Computed values

1. NbW3S8 (space group P-6m2): rSCAN density of states within about 0.4 eV of the Fermi level 0.182 states/eV per atom
2. tetragonal tantalum metal (space group P4$_{2}$/mnm, tetragonal), uniaxial strain ε = -1% along [001]: GGA-PBEsol density of states within about 0.4 eV of the Fermi level 0.862 states/eV per atom, energy relative to the unstrained cell 1.299 meV/atom, uniaxial stress, positive in tension -2.072 GPa
3. Ga$_{4}$Al$_{3}$N$_{3}$As$_{4}$ (space group R3m, rhombohedral): GGA-PBEsol density of states within about 0.4 eV of the Fermi level 0.120 states/eV per atom
4. MgCr$_{6}$Al$_{2}$GaAs$_{3}$ (space group P$\bar{6}$m2, hexagonal), under biaxial strain of -0.5% in the (0001) plane: DFT-LDA density of states within about 0.4 eV of the Fermi level 0.728 states/eV per atom
5. InAu$_{3}$Se$_{2}$ (space group Pmma, orthorhombic): r2SCAN+D3(BJ) (remark: doubtful: the average over energy may be far from the value at the Fermi level itself, and can even change the other way) density of states within about 0.4 eV of the Fermi level 0.244 states/eV per atom
6. ZrMn$_{4}$Al$_{8}$ (space group I4/mmm, tetragonal), at 8 GPa: GGA-PBEsol density of states within about 0.4 eV of the Fermi level 0.606 states/eV per atom
7. Ti$_{6}$AlSiC$_{4}$ (space group P$\bar{6}$m2, hexagonal): DFT-LDA density of states within about 0.4 eV of the Fermi level 0.324 states/eV per atom
8. MnCoPd (space group I4mm, tetragonal): GGA-PBEsol density of states within about 0.4 eV of the Fermi level 1.132 states/eV per atom, largest spin moment on one atom 2.874 μB
9. VTiGe$_{2}$ (space group Pmmn, orthorhombic), at the lattice parameters of HfTiGe$_{2}$: GGA-PBE density of states within about 0.4 eV of the Fermi level 0.791 states/eV per atom, spin polarisation near the Fermi level 10.11 %, largest spin moment on one atom 0.912 μB
10. PdAu$_{4}$Cu$_{3}$Sn$_{4}$ (space group C2/m, monoclinic), at 1.5 GPa: r²SCAN density of states within about 0.4 eV of the Fermi level 0.310 states/eV per atom
11. LuMn4Al8 (space group I4/mmm), at 2 GPa: r²SCAN density of states within about 0.4 eV of the Fermi level 0.538 states/eV per atom
12. pyrite-type palladium disulfide (space group Pa$\bar{3}$, cubic): PBE+D2 density of states within about 0.4 eV of the Fermi level 0.584 states/eV per atom